Computed values

| Formula | Symmetry | Method | Result |
|---|---|---|---|
| rhombohedral SnMg2SiO6 | R3 | MACE-MPA-0 (machine-learned potential) | Voigt–Reuss–Hill shear modulus 84.70 GPa; Young's modulus (Voigt–Reuss–Hill average) 214.9 GPa; Γ-point frequency of the computational cell's topmost phonon branch 679.3 cm-1; ΔE_mix vs. R-3 MgSiO3 and R-3 MgSnO3 44.34 meV atom⁻¹; ν (Hill average) 0.269; vL (polycrystal) 7.567 km/s |
| trigonal TiHf2CN2 | P3m1 | SevenNet-0 (machine-learned potential) | Voigt–Reuss–Hill shear modulus 117.3 GPa; Young's modulus (Voigt–Reuss–Hill average) 304.2 GPa; elastic constant C11 396.2 GPa; elastic constant C12 168.2 GPa; elastic constant C13 182.6 GPa; elastic constant C33 377.9 GPa |
| orthorhombic Zn4CdMgS4Se2 | C222 | PET-OMat-S (machine-learned potential) | Voigt–Reuss–Hill shear modulus 25.72 GPa; Young's modulus (Voigt–Reuss–Hill average) 67.35 GPa; Γ-point frequency of the computational cell's topmost phonon branch 349.3 cm-1; ΔE_mix vs. I-4m2 MgZn2S2Se and I-4m2 CdZn2S2Se 0.120 meV atom⁻¹ |
| hexagonal Ag6Ca6As5P | P-6 | PET-OMat-S (machine-learned potential) | Voigt–Reuss–Hill shear modulus 36.41 GPa; Young's modulus (Voigt–Reuss–Hill average) 90.78 GPa; Γ-point frequency of the computational cell's topmost phonon branch 232.5 cm-1; ΔE_mix vs. P-62m CaAgP and P-62m CaAgAs 0.474 meV atom⁻¹ |
| cubic Zn8Au7Ag | Pm-3m | MACE-MPA-0 (machine-learned potential) | Voigt–Reuss–Hill shear modulus 15.37 GPa; Young's modulus (Voigt–Reuss–Hill average) 44.14 GPa; elastic constant C11 116.9 GPa; elastic constant C12 112.8 GPa; elastic constant C44 42.01 GPa; Γ-point frequency of the computational cell's topmost phonon branch 154.1 cm-1 |
| cubic In3AlAs4 | P-43m | PBE | Voigt–Reuss–Hill shear modulus 23.67 GPa; Young's modulus (Voigt–Reuss–Hill average) 60.53 GPa; ΔE_mix vs. F-43m InAs and F-43m AlAs 11.76 meV atom⁻¹; ν (Hill average) 0.279 |
| Ga7As3PSb3 | P1 | PET-OMAD-S (machine-learned potential) | Voigt–Reuss–Hill shear modulus 34.66 GPa; Young's modulus (Voigt–Reuss–Hill average) 86.83 GPa; Γ-point frequency of the computational cell's topmost phonon branch 334.2 cm-1; ΔE_mix vs. R3 Ga7As4Sb3 and R3 Ga7P4Sb3 0.529 meV atom⁻¹; ν (Hill average) 0.252; theoretical Vickers hardness (Hv, empirical model) 5.234 GPa |
| monoclinic InGaBAl3P6 | Cm | GFN1-xTB (tight binding) | Voigt–Reuss–Hill shear modulus 33.19 GPa; Young's modulus (Voigt–Reuss–Hill average) 87.11 GPa; Γ-point frequency of the computational cell's topmost phonon branch 555.7 cm-1 |
| cubic Hg3CdSe4 | P-43m | Stillinger-Weber (force field) | Voigt–Reuss–Hill shear modulus 21.59 GPa; Young's modulus (Voigt–Reuss–Hill average) 56.91 GPa; ΔE_mix vs. F-43m HgSe and F-43m CdSe 0.059 meV atom⁻¹; ν (Hill average) 0.318; vL (polycrystal) 3.256 km/s; isotropic aggregate VS 1.683 km/s |
| tetragonal LiNaH2 | P4/mmm | PBEsol | Voigt–Reuss–Hill shear modulus 27.71 GPa; Young's modulus (Voigt–Reuss–Hill average) 63.53 GPa; ΔE_mix vs. Fm-3m LiH and Fm-3m NaH 60.97 meV atom⁻¹ |
| CsAg2Cl2I | P21/m | PET-OMat-S (machine-learned potential) | Voigt–Reuss–Hill shear modulus 1.97 GPa; Young's modulus (Voigt–Reuss–Hill average) 5.36 GPa; ν (Hill average) 0.361; vL (polycrystal) 1.471 km/s; isotropic aggregate VS 0.686 km/s; Debye temperature from elastic wave velocities 69.54 K |
| TiMoCo | Ima2 | MACE-MPA-0 (machine-learned potential) | Voigt–Reuss–Hill shear modulus 52.36 GPa; Young's modulus (Voigt–Reuss–Hill average) 144.0 GPa; ν (Hill average) 0.375; vL (polycrystal) 5.735 km/s; isotropic aggregate VS 2.566 km/s; Debye temperature from elastic wave velocities 356.6 K |
| orthorhombic WTa2CN2 | Amm2 | PET-MAD-S 1.6 (machine-learned potential) | Voigt–Reuss–Hill shear modulus 206.3 GPa; Young's modulus (Voigt–Reuss–Hill average) 498.7 GPa |
| Sc2In2AlGaN6 | Cm | MACE-MPA-0 (machine-learned potential) | Voigt–Reuss–Hill shear modulus 52.41 GPa; Young's modulus (Voigt–Reuss–Hill average) 138.5 GPa; Γ-point frequency of the computational cell's topmost phonon branch 646.0 cm-1; ΔE_mix vs. Cm ScInAlN3 and Cm ScInGaN3 1.013 meV atom⁻¹ |
| hexagonal tungsten trioxide | P6/mmm | SevenNet-l3i5 (machine-learned potential) | Voigt–Reuss–Hill shear modulus 101.3 GPa; Young's modulus (Voigt–Reuss–Hill average) 251.8 GPa; elastic constant C11 338.2 GPa; elastic constant C12 87.53 GPa; elastic constant C13 23.09 GPa; elastic constant C33 537.6 GPa |
| monoclinic Ga6P5N | Cm | MACE-MPA-0 (machine-learned potential) | Voigt–Reuss–Hill shear modulus 28.26 GPa; Young's modulus (Voigt–Reuss–Hill average) 72.49 GPa; Γ-point frequency of the computational cell's topmost phonon branch 463.2 cm-1; ΔE_mix vs. R-3m GaP and R-3m GaN 20.71 meV atom⁻¹ |